We ran r2SCAN on a Zn atom (bonded to 3 O and 1 H; to 4 O without the defect; 1.78 Å from the defect) at an O vacancy holding one H (charge +1; as H on metal; the missing O was bonded to 1 In, 1 Ga and 1 Zn; nearest metals Zn at 2.0 Å, Ga at 2.0 Å, In at 2.9 Å, Ga at 3.1 Å and Ga at 3.2 Å) in amorphous mixed oxide of indium, gallium and zinc in the atomic proportions 1:2:1 (remark: such values missed their lab check; a learned potential made the glass) and found that its quadrupole coupling C_Q of ⁶⁷Zn is 16.6 MHz and its field-gradient asymmetry η is 0.76.
We ran r2SCAN on a Zn atom (with a share of the trapped electrons; neighbours O at 1.96, 1.99 and 2.08 Å; nearest metal In at 2.82 Å; 4.08 Å from the defect) at interstitial H (charge -1; as a hydroxyl; nearest metals Zn at 2.5 Å, In at 2.5 Å, Zn at 2.5 Å, In at 2.9 Å and Zn at 3.1 Å) in non-crystalline In-Zn oxide of metal composition In:Zn = 2:1 (remark: such values missed their lab check; a learned potential made the glass; it may ionize in a larger cell; metals trap two of the electrons, and in HSE06 such forms are almost never as stable as charge +1) and found that its quadrupole coupling C_Q of ⁶⁷Zn is -20.5 MHz and its field-gradient asymmetry η is 0.38.